DFT (r2SCAN) predicts that La4Pt2Au (space group I41/amd) has a bare intraband plasma frequency ħω_p of 1.95 eV, a minimum Drude plasma frequency over polarization directions of 1.60 eV, a lowest plasmon energy of 11.48 eV, a LSPR quality factor −ε′/ε″ (λ = 633 nm) of 0.73, a solar absorptance of an opaque sample of 40 % and a luminous transmittance T<sub>lum</sub> for a 10 nm thin film of 40 %.